ωB97X-D3(BJ) run on gaseous PF2Cl⁻, doublet, anion of: chlorodifluorophosphine finished: minimum center–ligand bond length r(P–F) = 1.611 Å, max. central atom-ligand distance d(P-F) = 1.687 Å, P–Cl interatomic distance = 2.603 Å, smallest Cl–P–F valence angle = 86 °, maximum bond angle θ(Cl-P-F) = 177 °, F–P–F interatomic angle = 91 °
ωB97X-D3(BJ) run on gaseous PF5⁺, doublet, in loosely held pieces, cation of: phosphorus pentafluoride finished: shortest P–F distance = 1.486 Å